Simulation summary

RPBE//rev-vdW-DF2 run on reaction Ru(CH2CHCHCH2)(PhEt)* → Ru(CH2CHCHCH)(PhEt)* + H* on Ru(0001) precovered with 1.3 PhEt per nm², 1.59 nm² cell, PhEt: ethylbenzene finished: ETS − E(gas-phase reactant) = 1.38 eV, coverage-induced shift of the transition-state energy from its clean-surface value, both relative to the gas phase = 0.94 eV
optB88-vdW//rev-vdW-DF2 run on AlHI2* dissociation to AlHI* + I* at the (110) surface of molybdenum (remark: the same calculation in rev-vdW-DF2 missed its lab check) finished: ETS − E(gas-phase reactant) = -3.90 eV
RPBE//rev-vdW-DF2 run on O2* → 2 O* on CO-precovered Rh(111) (6.0 CO/nm²), in-plane cell area 1.01 nm² (remark: any barrier to entering the layer is left out) finished: ETS − E(gas-phase reactant) = -0.54 eV
optB88-vdW//rev-vdW-DF2 run on reaction Ir(EtCp)(cod)* → Ir(cyclo[CCH2CH2CHCHCH2CH2CH])(EtCp)* + H* on Ir(111) precovered with 0.6 (EtCp) per nm², 1.61 nm² cell, cod: 1,5-cyclooctadiene (remark: the same calculation in rev-vdW-DF2 missed its lab check on clean surfaces' barriers; any barrier to entering the layer is left out) finished: ETS − E(gas-phase reactant) = -0.83 eV